Simulation summary

crystal & space group & case & theory & net spin moment of the cell [μB] & largest spin moment on one atom [μB] \\
\hline
BTO (BaTiO$_3$) & C2/m & $\mathrm{H_{i}}^{×}$ defect, cell size N$_{atoms}$ = 30 & MS0 & 0.999 & 0.710 \\
calcium titanate (CaTiO$_3$) & Imma & $\mathrm{P_{O}}$ defect (4-fold site), 1-in-24 replacement & PBEsol & 1 & 0.377 \\